{"compound": "individual Co atom on the (111) surface of Au", "method": "r2SCAN+rVV10", "minimum adatom–Au distance in the ground-state adsorption geometry [Å]": 2.50, "height h at the preferred adsorption site, above the top atom of the clean surface [Å]": 1.75, "atoms-in-molecules (AIM) charge at the lowest-energy site [e]": 0.50, "absolute Hirshfeld spin moment of the adatom at its most stable site [μB]": 2.16, "E(hcp) − E(fcc) [eV]": 0.024}
{"compound": "one Mo atom adsorbed on two Au monolayers grown pseudomorphically on Ru(0001)", "method": "r2SCAN+rVV10", "remark": "the added element's arrangement is assumed", "minimum adatom–Au distance in the ground-state adsorption geometry [Å]": 2.59, "height h at the preferred adsorption site, above the top atom of the clean surface [Å]": 1.97, "atoms-in-molecules (AIM) charge at the lowest-energy site [e]": 0.85, "absolute Hirshfeld spin moment of the adatom at its most stable site [μB]": 3.71}